Calculated properties

HISS predicts that Ti2Au2C in R-3m has a calculated band gap of 0.00 eV.

DFT (r2SCAN) predicts that LaRh2Zn3 in P6/mmm has a lattice constant a of 5.421 Å and a lattice constant c of 4.111 Å.

optB88-vdW gives Ba substituting for Lu in LiLuC2O6 in R-3 (1 in 4) (remark: doubtful: it includes the strain energy of another functional's geometry) a substitution energy of 3.41 eV.

vdW-DF-cx predicts that neutral Ge on the Si site (site 2 of 2) in monoclinic SnGe3Si in #8 (30-atom cell, from the pure elements) (remark: doubtful: it includes the strain energy of another functional's geometry) has a defect formation energy of -0.09 eV.